HSE06-D3(BJ)//r2SCAN+rVV10 with a CCSD(T) cluster correction run on Si(111), with one F on each top Si atom, etch step ClF(g) → Cl (on the site's own Si) + F (on the site's own Si), with the surface's Si-Si (the named bond) and Si-F parted (the first reaction of ClF near the Si-Si back bond of (*Si)3SiF), 1.15 nm² cell (remark: not checked against measurements) finished: adsorption energy before reaction (negative if bound) = -0.08 eV, reaction energy relative to the separated reactants = -3.86 eV
HSE06-D3(BJ)//r2SCAN+rVV10 with a ωB97M-V cluster correction run on otherwise hydrogen-terminated Ge(001) 2x1 surface, reaction SiH3Cl(g) → SiH3* + Cl* (dissociative adsorption) at the two atoms of one dimer (bare Ge and bare Ge), 2.56 nm² supercell (remark: not checked against measurements) finished: adsorption energy before reaction (negative if bound) = -0.50 eV, reaction energy from separated reactants to product = -1.68 eV
HSE06-D3(BJ)//r2SCAN+rVV10 run on β-Si3N4(0001) substrate with reactive-site densities of 6.0 NH2/nm² and 6.0 NH/nm², reaction N-H* + BCl3 → N-BCl2* + HCl (first ligand exchange), 1.50 nm² supercell (remark: not checked against measurements) finished: adsorption energy before reaction (negative if bound) = -1.82 eV, energy change on going from the separated reactants to the separated products = -0.88 eV, E(adsorbed products) − E(separated reactants), before desorption = -1.09 eV, desorption energy of the gaseous product = 0.21 eV
ωB97M-V//r2SCAN+rVV10 with a CCSD(T) cluster correction run on α-cristobalite SiO2(101) with 4.9 single silanols per nm², etch step (*O)2SiF2 + HCl(g) → (*O)SiClF2 + *OH (HCl breaking the Si-O back bond; once the site has reacted with 1 HF), 1.63 nm² cell (remark: not checked against measurements) finished: adsorption energy before reaction (negative if bound) = -0.44 eV, reaction energy relative to the separated reactants = 0.31 eV
HSE06-D3(BJ)//r2SCAN+rVV10 run on otherwise hydrogen-terminated Si(001) 2x1 surface, reaction Ga(CH3)3(g) → Ga(CH3)2* + CH3* (dissociative adsorption; Ga(CH3)2 goes to the Ge atom and CH3 to the Si atom) at the two atoms of one dimer (bare Si and bare Ge), 2.36 nm² supercell (remark: not checked against measurements) finished: adsorption energy before reaction (negative if bound) = -0.79 eV, reaction energy from separated reactants to product = -2.88 eV
r2SCAN+rVV10 run on H-passivated Si(001)-2×1, except at the reaction site, with a single subsurface Sb atom just below that site, reaction SiHCl3(g) → SiHCl2* + Cl* (dissociative adsorption) at the two atoms of one dimer (bare Si and bare Si), 2.36 nm² supercell (remark: not checked against measurements) finished: adsorption energy before reaction (negative if bound) = -0.37 eV, reaction energy from separated reactants to product = -1.51 eV
ωB97M-V//r2SCAN+rVV10 run on monoclinic HfO2(001) with a bridging hydroxyl coverage of 7.6 OH/nm², reaction O-H* + Hf(NEtMe)4 → O-Hf(NEtMe)3* + HNEtMe (first ligand exchange), 1.06 nm² supercell (remark: not checked against measurements; crowded by its periodic images) finished: adsorption energy before reaction (negative if bound) = -2.67 eV
HSE06-D3(BJ)//r2SCAN+rVV10 run on monoclinic ZrO2(-111) with a bridging hydroxyl coverage of 4.5 OH/nm², reaction O-Hf(NEtMe)3* + H2O → O-Hf(NEtMe)2(OH)* + HNEtMe (co-reactant's ligand exchange; following O-H* + Hf(NEtMe)4 → O-Hf(NEtMe)3* + HNEtMe; the grafted Hf is bonded to two O of the surface), 1.33 nm² supercell (remark: not checked against measurements) finished: adsorption energy before reaction (negative if bound) = -1.22 eV, energy change on going from the separated reactants to the separated products = -0.63 eV, best-site reaction energy including product desorption, from separated reactants to separated products (best of the sites found) = -0.73 eV, E(adsorbed products) − E(separated reactants), before desorption = -0.73 eV, desorption energy of the gaseous product = 0.10 eV